Calculated properties

Formula; Symmetry; System; Functional; Remark; Result
β-gallium oxide; -; sodium at the gallium position, octahedral Ga site, charge -2, no free-carrier scattering, 1e20 defects/cm³; r²SCAN + T-matrix and Boltzmann transport; "this method missed its lab check on dopants that give free carriers; the longest shear waves are probably too slow"; mean phonon-defect scattering rate from the mass change alone (1 THz) 0.034 ns⁻¹
alpha-Al2O3; R-3c; P on O's site, charge -1, no free-carrier scattering, 1e20 defects/cm³; r²SCAN + T-matrix and Boltzmann transport; this method missed its lab check on dopants that give free carriers; "mean phonon-defect scattering rate from the mass change alone (2 THz) 0.022 ns⁻¹; mean phonon-defect scattering rate from the mass change alone (3 THz) 0.12 ns⁻¹; mean phonon-defect scattering rate from the mass change alone (4 THz) 0.41 ns⁻¹; mean phonon-defect scattering rate from the mass change alone (6 THz) 3.1 ns⁻¹; mean phonon-defect scattering rate from the mass change alone (8 THz) 11 ns⁻¹; mean phonon-defect scattering rate from the mass change alone (12 THz) 26 ns⁻¹"
MgO (magnesium oxide); -; yttrium at the magnesium position, charge +1, no free-carrier scattering, 1e20 defects/cm³; PBEsol (partly with r²SCAN force constants) + T-matrix and Boltzmann transport; the same calculation in r2SCAN missed its lab check on dopants that give free carriers; "mean phonon-defect scattering rate from the mass change alone (2 THz) 0.99 ns⁻¹; mean phonon-defect scattering rate from the mass change alone (3 THz) 9.2 ns⁻¹; mean phonon-defect scattering rate from the mass change alone (4 THz) 94 ns⁻¹; mean phonon-defect scattering rate from the mass change alone (6 THz) 99 ns⁻¹; mean phonon-defect scattering rate from the mass change alone (8 THz) 28 ns⁻¹; mean phonon-defect scattering rate from the mass change alone (12 THz) 19 ns⁻¹"
GaAs (gallium arsenide); -; platinum at the gallium position, charge -1, no free-carrier scattering, 1e20 defects/cm³; HSE06 (partly with r²SCAN force constants) + T-matrix and Boltzmann transport; "the same calculation in r2SCAN missed its lab check on dopants that give free carriers; rough, as its electronic state depends on the k-points; the force constants are rough"; "mean phonon-defect scattering rate from the mass change alone (0.5 THz) 0.037 ns⁻¹; mean phonon-defect scattering rate from the mass change alone (1 THz) 0.99 ns⁻¹; mean phonon-defect scattering rate from the mass change alone (1.5 THz) 19 ns⁻¹; mean phonon-defect scattering rate from the mass change alone (2 THz) 69 ns⁻¹; mean phonon-defect scattering rate from the mass change alone (3 THz) 24 ns⁻¹; mean phonon-defect scattering rate from the mass change alone (4 THz) 7.8 ns⁻¹"
baddeleyite-type hafnium oxide; -; fluorine at the oxygen position, threefold O site, charge -1, no free-carrier scattering, 1e20 defects/cm³; PBEsol (partly with r²SCAN force constants) + T-matrix and Boltzmann transport; "the same calculation in r2SCAN missed its lab check on dopants that give free carriers; the change in the bonds probably reaches beyond the atoms calculated; the host's anharmonic force constants fit less well than usual; sensitive to a small gap between the defect's levels"; "mean phonon-defect scattering rate from the mass change alone (1.5 THz) 0.00037 ns⁻¹; mean phonon-defect scattering rate from the mass change alone (2 THz) 0.0011 ns⁻¹; mean phonon-defect scattering rate from the mass change alone (3 THz) 0.0074 ns⁻¹; mean phonon-defect scattering rate from the mass change alone (4 THz) 0.057 ns⁻¹; mean phonon-defect scattering rate from the mass change alone (6 THz) 0.86 ns⁻¹; mean phonon-defect scattering rate from the mass change alone (8 THz) 8.8 ns⁻¹"
diamond (carbon); -; substitutional magnesium, charge -2, no free-carrier scattering, 1e20 defects/cm³; HSE06 (partly with r²SCAN force constants) + T-matrix and Boltzmann transport; "the same calculation in r2SCAN missed its lab check on dopants that give free carriers; from a small supercell, whose images affect the defect strongly"; "mean phonon-defect scattering rate from the mass change alone (4 THz) 0.045 ns⁻¹; mean phonon-defect scattering rate from the mass change alone (6 THz) 0.26 ns⁻¹; mean phonon-defect scattering rate from the mass change alone (8 THz) 0.97 ns⁻¹; mean phonon-defect scattering rate from the mass change alone (12 THz) 9.3 ns⁻¹; mean phonon-defect scattering rate from the mass change alone (16 THz) 61 ns⁻¹; mean phonon-defect scattering rate from the mass change alone (24 THz) 48 ns⁻¹"
4H-silicon carbide; P63mc, no. 186; magnesium at the carbon position, 4H polytype, quasi-cubic (k) C site, neutral, Mg relaxed off the site, like an interstitial beside a vacancy, 1e20 defects/cm³; HSE06 (partly with r²SCAN force constants) + T-matrix and Boltzmann transport; "the same calculation in r2SCAN missed its lab check; from a small supercell, whose images affect the defect strongly"; "mean phonon-defect scattering rate from the mass change alone (2 THz) 0.014 ns⁻¹; mean phonon-defect scattering rate from the mass change alone (3 THz) 0.074 ns⁻¹; mean phonon-defect scattering rate from the mass change alone (4 THz) 0.25 ns⁻¹; mean phonon-defect scattering rate from the mass change alone (6 THz) 1.8 ns⁻¹; mean phonon-defect scattering rate from the mass change alone (8 THz) 8.9 ns⁻¹; mean phonon-defect scattering rate from the mass change alone (12 THz) 8.1 ns⁻¹"
zinc-blende BP; F-43m; C on B's site, neutral, 1 unpaired electron, 1e20 defects/cm³; HSE06 (partly with r²SCAN force constants) + T-matrix and Boltzmann transport; "the same calculation in r2SCAN missed its lab check; leaves out scattering by the defect's spin or reorientation; from a small supercell, whose images affect the defect strongly"; "mean phonon-defect scattering rate from the mass change alone (1.5 THz) 5e-05 ns⁻¹; mean phonon-defect scattering rate from the mass change alone (2 THz) 0.00016 ns⁻¹; mean phonon-defect scattering rate from the mass change alone (3 THz) 0.00086 ns⁻¹; mean phonon-defect scattering rate from the mass change alone (4 THz) 0.0029 ns⁻¹; mean phonon-defect scattering rate from the mass change alone (6 THz) 0.022 ns⁻¹; mean phonon-defect scattering rate from the mass change alone (8 THz) 0.096 ns⁻¹"
AlAs (aluminum arsenide); -; hafnium at the aluminum position, charge +1, no free-carrier scattering, 1e20 defects/cm³; HSE06 (partly with r²SCAN force constants) + T-matrix and Boltzmann transport; the same calculation in r2SCAN missed its lab check on dopants that give free carriers; "mean phonon-defect scattering rate from the mass change alone (0.5 THz) 0.071 ns⁻¹; mean phonon-defect scattering rate from the mass change alone (1 THz) 1.8 ns⁻¹; mean phonon-defect scattering rate from the mass change alone (1.5 THz) 26 ns⁻¹; mean phonon-defect scattering rate from the mass change alone (2 THz) 190 ns⁻¹; mean phonon-defect scattering rate from the mass change alone (3 THz) 45 ns⁻¹; mean phonon-defect scattering rate from the mass change alone (4 THz) 41 ns⁻¹"
InAs (indium arsenide); -; zirconium at the indium position, charge +1, no free-carrier scattering, 1e20 defects/cm³; PBEsol (partly with r²SCAN force constants) + T-matrix and Boltzmann transport; "the same calculation in r2SCAN missed its lab check on dopants that give free carriers; the host's gap nearly or wholly closes in this functional"; "mean phonon-defect scattering rate from the mass change alone (0.5 THz) 0.0033 ns⁻¹; mean phonon-defect scattering rate from the mass change alone (1 THz) 0.10 ns⁻¹; mean phonon-defect scattering rate from the mass change alone (1.5 THz) 2.5 ns⁻¹; mean phonon-defect scattering rate from the mass change alone (2 THz) 3.0 ns⁻¹"
ZnO (zinc oxide); -; beryllium at the zinc position, neutral, 1e20 defects/cm³; HSE06 (partly with r²SCAN force constants) + T-matrix and Boltzmann transport; the same calculation in r2SCAN missed its lab check; "mean phonon-defect scattering rate from the mass change alone (1.5 THz) 0.50 ns⁻¹; mean phonon-defect scattering rate from the mass change alone (2 THz) 1.4 ns⁻¹; mean phonon-defect scattering rate from the mass change alone (3 THz) 8.6 ns⁻¹; mean phonon-defect scattering rate from the mass change alone (4 THz) 28 ns⁻¹"
ZnInGaO4 (indium gallium zinc oxide); R3m, no. 160; gold at the indium position, ordered model, charge +2, no free-carrier scattering, 1e20 defects/cm³; r²SCAN + T-matrix and Boltzmann transport; "this method missed its lab check on dopants that give free carriers; the change in the bonds probably reaches beyond the atoms calculated; the real, disordered material conducts heat much less well"; "mean phonon-defect scattering rate from the mass change alone (0.5 THz) 0.0081 ns⁻¹; mean phonon-defect scattering rate from the mass change alone (1 THz) 0.14 ns⁻¹; mean phonon-defect scattering rate from the mass change alone (1.5 THz) 1.0 ns⁻¹; mean phonon-defect scattering rate from the mass change alone (2 THz) 12 ns⁻¹; mean phonon-defect scattering rate from the mass change alone (3 THz) 19 ns⁻¹; mean phonon-defect scattering rate from the mass change alone (4 THz) 32 ns⁻¹"
InP (indium phosphide); -; gold at the indium position, charge -2, no free-carrier scattering, 1e20 defects/cm³; HSE06 (partly with r²SCAN force constants) + T-matrix and Boltzmann transport; the same calculation in r2SCAN missed its lab check on dopants that give free carriers; "mean phonon-defect scattering rate from the mass change alone (0.5 THz) 0.026 ns⁻¹; mean phonon-defect scattering rate from the mass change alone (1 THz) 0.75 ns⁻¹; mean phonon-defect scattering rate from the mass change alone (1.5 THz) 17 ns⁻¹; mean phonon-defect scattering rate from the mass change alone (2 THz) 29 ns⁻¹; mean phonon-defect scattering rate from the mass change alone (3 THz) 14 ns⁻¹"
AlN (aluminum nitride); -; zirconium at the aluminum position, neutral, 1 unpaired electron, 1e20 defects/cm³; r²SCAN + T-matrix and Boltzmann transport; "this method missed its lab check; leaves out scattering by the defect's spin or reorientation; the change in the bonds probably reaches beyond the atoms calculated; the force constants are rough"; "mean phonon-defect scattering rate from the mass change alone (2 THz) 0.81 ns⁻¹; mean phonon-defect scattering rate from the mass change alone (3 THz) 6.0 ns⁻¹; mean phonon-defect scattering rate from the mass change alone (4 THz) 38 ns⁻¹; mean phonon-defect scattering rate from the mass change alone (6 THz) 200 ns⁻¹; mean phonon-defect scattering rate from the mass change alone (8 THz) 60 ns⁻¹; mean phonon-defect scattering rate from the mass change alone (12 THz) 63 ns⁻¹"
Si (silicon); -; substitutional oxygen, charge -1, 1 unpaired electron, O relaxed off the site, like an interstitial beside a vacancy, no free-carrier scattering, 1e20 defects/cm³; r²SCAN + T-matrix and Boltzmann transport; "this method missed its lab check on dopants that give free carriers; leaves out scattering by the defect's spin or reorientation"; "mean phonon-defect scattering rate from the mass change alone (1 THz) 0.0048 ns⁻¹; mean phonon-defect scattering rate from the mass change alone (1.5 THz) 0.025 ns⁻¹; mean phonon-defect scattering rate from the mass change alone (2 THz) 0.084 ns⁻¹; mean phonon-defect scattering rate from the mass change alone (3 THz) 0.58 ns⁻¹; mean phonon-defect scattering rate from the mass change alone (4 THz) 3.6 ns⁻¹; mean phonon-defect scattering rate from the mass change alone (6 THz) 12 ns⁻¹"
BN; F-43m; Cl on N's site, charge +1, 1 unpaired electron, no free-carrier scattering, 1e20 defects/cm³; HSE06 (partly with r²SCAN force constants) + T-matrix and Boltzmann transport; "the same calculation in r2SCAN missed its lab check on dopants that give free carriers; leaves out scattering by the defect's spin or reorientation"; "mean phonon-defect scattering rate from the mass change alone (3 THz) 0.066 ns⁻¹; mean phonon-defect scattering rate from the mass change alone (4 THz) 0.23 ns⁻¹; mean phonon-defect scattering rate from the mass change alone (6 THz) 1.4 ns⁻¹; mean phonon-defect scattering rate from the mass change alone (8 THz) 6.6 ns⁻¹; mean phonon-defect scattering rate from the mass change alone (12 THz) 94 ns⁻¹; mean phonon-defect scattering rate from the mass change alone (16 THz) 84 ns⁻¹"
monoclinic ZrO2; P21/c; Zn on Zr's site, charge -2, no free-carrier scattering, 1e20 defects/cm³; r²SCAN + T-matrix and Boltzmann transport; "this method missed its lab check on dopants that give free carriers; the host's anharmonic force constants fit less well than usual"; "mean phonon-defect scattering rate from the mass change alone (1.5 THz) 0.040 ns⁻¹; mean phonon-defect scattering rate from the mass change alone (2 THz) 0.13 ns⁻¹; mean phonon-defect scattering rate from the mass change alone (3 THz) 0.88 ns⁻¹; mean phonon-defect scattering rate from the mass change alone (4 THz) 3.1 ns⁻¹; mean phonon-defect scattering rate from the mass change alone (6 THz) 11 ns⁻¹; mean phonon-defect scattering rate from the mass change alone (8 THz) 12 ns⁻¹"
zinc-blende aluminum phosphide; -; arsenic at the aluminum position, neutral, 1e20 defects/cm³; r²SCAN + T-matrix and Boltzmann transport; this method missed its lab check; "mean phonon-defect scattering rate from the mass change alone (1 THz) 0.12 ns⁻¹; mean phonon-defect scattering rate from the mass change alone (1.5 THz) 0.77 ns⁻¹; mean phonon-defect scattering rate from the mass change alone (2 THz) 3.7 ns⁻¹; mean phonon-defect scattering rate from the mass change alone (3 THz) 78 ns⁻¹; mean phonon-defect scattering rate from the mass change alone (4 THz) 72 ns⁻¹; mean phonon-defect scattering rate from the mass change alone (6 THz) 40 ns⁻¹"